Computed values

r²SCAN run on rhombohedral CrGeS2 in No. 166, on the lattice of CrSnS2 (remark: without LO-TO splitting) finished: highest optical phonon frequency at Γ = 315 cm-1
GGA-PBEsol run on monoclinic Cu2CdGeSe3Te in No. 8, -0.5% uniaxial strain along [010] (remark: without LO-TO splitting) finished: highest optical phonon frequency at Γ = 252 cm-1
PET-OMAD-S (machine-learned potential) run on orthorhombic SnSi7 in No. 25 (remark: without LO-TO splitting) finished: highest optical phonon frequency at Γ = 491 cm-1
HSE06 run on AgTl2AlF6 in Fm-3m (remark: without LO-TO splitting) finished: highest optical phonon frequency at Γ = 543 cm-1
BEEF-vdW run on hexagonal TiRhAl2 in No. 187 (remark: without LO-TO splitting) finished: highest optical phonon frequency at Γ = 339 cm-1
vdW-DF2 run on LiZn2AlSe4 in I-42m (remark: without LO-TO splitting) finished: highest optical phonon frequency at Γ = 336 cm-1
EAM (force field) run on tetragonal Co2PdPt5 in No. 139, +2.4% uniaxial strain along [001] (remark: without LO-TO splitting) finished: highest optical phonon frequency at Γ = 231 cm-1
r²SCAN run on tetragonal CuAg8 in No. 139 (remark: without LO-TO splitting) finished: highest optical phonon frequency at Γ = 159 cm-1